Calculated properties

We ran SevenNet-l3i5 (machine-learned potential) on Ni3Pd3FeMn (P-4m2) (remark: without LO-TO splitting) and found that its highest Γ-point phonon frequency is 277 cm-1. We ran PET-OMat-S (machine-learned potential) on L10 CuNi (-0.8% (001) biaxial strain) (remark: without LO-TO splitting) and found that its highest Γ-point phonon frequency is 281 cm-1. We ran PET-OMAD-S (machine-learned potential) on HgCd2S3 (P3m1) (-1% (0001) biaxial strain) (remark: without LO-TO splitting) and found that its highest Γ-point phonon frequency is 293 cm-1. When Na2MgCd (P63/mmc) (+4.5% uniaxial strain along [1-100]) is calculated with MACE-MPA-0 (machine-learned potential) (remark: without LO-TO splitting), the highest Γ-point phonon frequency is 183 cm-1. We ran GGA-PBEsol on Ga3Lu (Pm-3m) (remark: without LO-TO splitting) and found that its highest Γ-point phonon frequency is 187 cm-1. We ran GGA-PBE on ordered Sn0.25Si0.25Ge0.5 (P-4m2) (remark: without LO-TO splitting) and found that its highest Γ-point phonon frequency is 348 cm-1. We ran vdW-DF on Zn2AsBr (R3m) (+2.25% uniaxial strain along [11-20]) (remark: without LO-TO splitting) and found that its highest Γ-point phonon frequency is 246 cm-1. We ran CHGNet 0.3.0 (machine-learned potential) on ordered Sn0.5Si0.5O2 (Cmmm) (+5.4% shear deformation between [100] and [001]) (remark: without LO-TO splitting) and found that its highest Γ-point phonon frequency is 816 cm-1. When tetragonal lanthanum oxyfluoride (P4/nmm) is calculated with GGA-PBEsol (remark: without LO-TO splitting), the highest Γ-point phonon frequency is 488 cm-1. We ran r²SCAN on HgPbSeTe (P3m1) (remark: without LO-TO splitting) and found that its highest Γ-point phonon frequency is 144 cm-1. When Mo2TaTi (Imm2) is calculated with SevenNet-0 (machine-learned potential) (remark: without LO-TO splitting), the highest Γ-point phonon frequency is 208 cm-1. We ran r²SCAN on Heusler Co2FeGe (remark: without LO-TO splitting) and found that its highest Γ-point phonon frequency is 253 cm-1. When rhombohedral lanthanum gallate is calculated with GGA-PBEsol (remark: without LO-TO splitting), the highest Γ-point phonon frequency is 695 cm-1. When Zn2AgAu (Fm-3m) (+2.4% (001) biaxial strain) is calculated with r²SCAN (remark: without LO-TO splitting), the highest Γ-point phonon frequency is 149 cm-1. We ran PET-OMAD-S (machine-learned potential) on Sn3Zr3N8 (R3) (remark: without LO-TO splitting) and found that its highest Γ-point phonon frequency is 747 cm-1. We ran GGA-PBE on NbTa2K3O9 (P4/mmm) (remark: without LO-TO splitting) and found that its highest Γ-point phonon frequency is 811 cm-1.